Calculated properties

[HSE06] CaN [C2/m, no. 12]: theoretical min. direct gap = 1.28 eV
[r2SCAN] CaY2Ag2Al7 [R-3m, no. 166]: Ca 3d partial density of states at the Fermi level per eV per Ca atom = 0.35, Y 4d partial density of states at the Fermi level per eV per Y atom = 0.90, Ag 4d partial density of states at the Fermi level per eV per Ag atom = 0.041, Al 3p partial density of states at the Fermi level per eV per Al atom = 0.25
[r2SCAN] SrPd5As3 [Cmcm, no. 63]: main component Vzz of the EFG tensor at Sr = 1.75 ×10²¹ V/m², asymmetry parameter η of the Sr EFG tensor = 0.29, absolute value of the nuclear quadrupole coupling constant of strontium = 12.9 MHz, highest nuclear quadrupole resonance frequency of strontium = 2.13 MHz
[r2SCAN] La2Pd4AgGe3 [P-4m2, no. 115]: K0 = 114 GPa
[r2SCAN] Ti4InC2S [P-6m2, no. 187]: reflectivity (450 nm) = 43 %, reflectivity (550 nm) = 51 %, reflectivity (633 nm) = 53 %, reflectivity (650 nm) = 52 %
[r²SCAN shifted to the HSE06 gap] BaSr2Y2Cu2PtO10 [Cm, no. 8]: refractive index at 589 nm at 44° to the c axis = 2.02, RI at 589 nm (along b) = 2.03, refractive index for 589 nm light polarised at an angle of 29° to the a-axis = 2.14
[r2SCAN] Sc4CoPd3 [P4/mmm]: K0 = 115 GPa
[r2SCAN] Y8PtSe3S4 [R-3m]: occupied S 3p band center relative to the Fermi level = -5.42 eV
[r2SCAN] Ag3Au2Zn8 [R-3m, no. 166]: electronic density of states at the Fermi level N(EF) = 0.25 per eV per atom
[HSE06] Rb2KVF6 [C2/m, no. 12]: theoretical min. direct gap = 3.72 eV
[r2SCAN] Y3RhIr2Zn2In [Amm2, no. 38]: elastic constant C44 = 32.5 GPa, elastic constant C55 = 50.3 GPa, elastic constant C66 = 55.3 GPa
[r2SCAN] ThRu2 [Fd-3m]: per-atom electron population of the occupied Th(6d) states = 2.7, occupied Th 6d band center relative to the Fermi level = -2.76 eV, per-atom electron population of the occupied Th(5f) states = 0.7, occupied Th 5f band center relative to the Fermi level = -1.71 eV, per-atom electron population of the occupied Ru(4d) states = 7.2, occupied Ru 4d band center relative to the Fermi level = -2.40 eV
[r2SCAN] V5FeRu4 [P4/mmm, no. 123]: absorptive part of the interband relative permittivity at 0.5 eV = 76, absorptive part of the interband relative permittivity at 0.75 eV = 39, absorptive part of the interband relative permittivity at 1 eV = 32, absorptive part of the interband relative permittivity at 1.25 eV = 30, absorptive part of the interband relative permittivity at 1.5 eV = 28, absorptive part of the interband relative permittivity at 2 eV = 31
[r²SCAN+U+rVV10] MnVI6 [C2/m, no. 12]: per-atom electron population of the occupied Mn(3d) states = 5.3, occupied Mn 3d band center relative to the Fermi level = -4.03 eV, per-atom electron population of the occupied V(3d) states = 3.6, occupied V 3d band center relative to the Fermi level = -1.77 eV, per-atom electron population of the occupied I(5p) states = 5.3, occupied I 5p band center relative to the Fermi level = -1.90 eV
[r²SCAN+U+rVV10] TlAgCrCl6 [C2]: spacing between the uppermost valence band and the next one of like spin = 0.11 eV
[r2SCAN] BaNi6Al12 [R-3m, no. 166]: ρ × λ (worst axis) = 27.5 ×10⁻¹⁶ Ω m²
[r2SCAN] ZrMn3Ni12 [P4/mmm, no. 123]: μ_Zr = -0.10 μB
[HSE06] ScInS2 [R-3m, no. 166]: theoretical min. direct gap = 2.18 eV, theoretical band gap with SOC = 0.82 eV
[r²SCAN shifted to the HSE06 gap] Y3InO6 [Cmc2_1, no. 36]: long-wavelength index of refraction = 1.97, electronic contribution to the dielectric constant = 3.87, 589 nm refractive index = 2.01, double refraction at long wavelengths = 0.075, Δn(589 nm) = 0.083, Abbe number (νd) = 33
[r2SCAN] SrPd4CuSb2 [R-3m, no. 166]: per-atom electron population of the occupied Sb(5p) states = 3.6, occupied Sb 5p band center relative to the Fermi level = -3.72 eV
[r²SCAN+rVV10 shifted to the HSE06 gap] C7H6O4N3S2Cl [P1, no. 1]: long-wavelength index of refraction = 1.81, electronic contribution to the dielectric constant = 3.28, 589 nm refractive index = 1.86, double refraction at long wavelengths = 0.407, Δn(589 nm) = 0.472, Abbe number (νd) = 21
[r2SCAN] Sr4CaPd2 [Ima2, no. 46]: volume = 38.4 Å3/atom
[r²SCAN+U shifted to the HSE06 gap] Mg30FeNbO32 [P4/mmm]: theoretical absorption onset relative to the band gap = 0.04 eV, direct absorption onset at α = 10 μm⁻¹ = 6.66 eV, direct absorption coefficient at 589 nm = 0.00 per μm, η_max of an ideal 0.5 μm thick solar cell (direct transitions only) = 3.2 %
[r2SCAN] Mg2Co6C [Fm-3m]: Drude plasma frequency = 3.34 eV, rms band velocity at the Fermi level = 2.95 ×10⁵ m/s, bulk resistivity × electron mean free path = 14.4 ×10⁻¹⁶ Ω m², spin polarization P of the electric current = 36 %
[r²SCAN+rVV10] Ba2SnBi4 [I4/mmm, no. 139]: absorption cross section per particle volume (C_abs/V) for a small sphere immersed in water, 400 to 700 nm = 26 μm²/μm³, absorption cross section per particle volume (C_abs/V) for a small sphere immersed in water, 700 to 1350 nm = 3.5 μm²/μm³
[r²SCAN shifted to the HSE06 gap] CsGe [I4_1/acd, no. 142]: theoretical absorption onset relative to the band gap = 0.12 eV, direct absorption onset at α = 10 μm⁻¹ = 2.08 eV, direct absorption coefficient at 589 nm = 12 per μm, η_max of an ideal 0.5 μm thick solar cell (direct transitions only) = 28.5 %
[r2SCAN] La6Rh3Cu [P2_1/m, no. 11]: mean Bader atomic volume of lanthanum = 27.5 Å3, mean Bader atomic volume of rhodium = 32.5 Å3, mean Bader atomic volume of copper = 31.0 Å3
[r2SCAN] BiInIrO6 [P-31c]: average net Bader charge per Bi atom = 2.11 e, average net Bader charge per In atom = 1.98 e, average net Bader charge per Ir atom = 2.25 e, average net Bader charge per O atom = -1.06 e
[HSE06] Li2NbS3 [P-1, no. 2]: theoretical bandgap energy = 1.07 eV
[r²SCAN+U] SrCeO2Br [Cmc21]: μ_Ce = 0.91 μB
[HSE06] UOSeBr [R3m, no. 160]: theoretical min. direct gap = 1.86 eV
[r²SCAN+U] CaMn2SnO6 [R3, no. 146]: DOS effective mass md* of the conduction band = 3.6 m0, CB effective density of states at 300 K = 1.7e+20 per cm³, spacing of the two lowest conduction bands in the spin channel of the CBM = 0.57 eV, absolute energy difference between the majority- and minority-spin conduction band edges = 1.18 eV, hole effective mass mp* = 1.1 m0, hole density-of-states effective mass = 2.0 m0